| Formula | Space group | Functional | Result |
|---|---|---|---|
| CuAu-ordered AlGaN₂ | P4̄m2 | DFT-PBEsol | polycrystalline transverse sound velocity 4.861 km s⁻¹; Debye characteristic temperature from elastic data 725.1 K |
| rhombohedral KRb₂TlCl₆ | R3̄ | GW (G₀W₀@r²SCAN) | calculated E_g 5.14 eV |
| rhombohedral SrTe₂O₆ | R3 | HSE06+D3 | volume per atom 15.1 Å^3/atom |
| tetragonal MgSiSb₂ | I4̄2d | DFT-HSE06 | calculated E_g 1.48 eV |